Calculated properties

Calculations on the neutral point defect v_B in BCaRu (space group P4/nmm) (supercell of 24 atoms) with r2SCAN yield a DOS near E_F (about ±0.4 eV) of 0.677 states/eV per atom. With r2SCAN+rVV10, we obtain for the (100) face of AsIrZr (space group Imm2) (6.2 Å thick film) a DOS near E_F (about ±0.2 eV) of 0.426 states/eV per atom. With HSE06, we obtain for the point defect Ru_Sn in Cu2S4SnZn (space group I-42m) (1/4 substitution) (remark: doubtful: it includes the strain energy of another functional's geometry) a substitution energy of 1.38 eV. Calculations on the neutral point defect Pt_i in CoIrLa6Pt2 (space group R3) (30-atom supercell, referenced to the pure elements) with HSE06 (remark: doubtful: it includes the strain energy of another functional's geometry) yield an energy of formation of -1.96 eV.